{"formula": "α-CF4", "sg": "C2/c", "xc": "the Bethe-Salpeter equation for an X-ray absorption spectrum (on r2SCAN's bands)", "C K-edge XANES first-peak cross section (BSE) [Mb]": 35.6}
{"formula": "diamond (C)", "xc": "the Bethe-Salpeter equation for an X-ray absorption spectrum (on r2SCAN's bands)", "C K-edge XANES first-peak cross section (BSE) [Mb]": 4.10}